DFT results

We ran revPBE on BaSrTi2O6 (BST50) (P4mm) (-1.6% uniaxial strain along [110]) (remark: doubtful) and found that its hole mass (harmonic mean over directions) is 1.201 m_e.